Computed values

[r2SCAN meta-GGA] zinc-blende GaAs in F-43m, As on Ga's site next to Mg on Ga's site, charge +1: Bader effective charge of an individual As atom at a distance of 1.5 Å from the defect center = -0.64 e, Bader effective charge of an individual As atom at a distance of 2.0 Å from the defect center = 0.07 e, As Bader charge averaged over 2 atoms of the type with the lower signed value among 2 types 3.2 Å from the defect center = -0.94 e, average Bader charge of 2 As atoms 3.2 Å from the defect center (higher-valued of 2 types at that distance) = -0.43 e, avg. Bader charge (2 Ga sites, 3.5 Å from defect center) = 0.66 e, Bader charge on a single As atom at 4.3 Å from the defect centre, the lower of 2 distinct values there = -0.93 e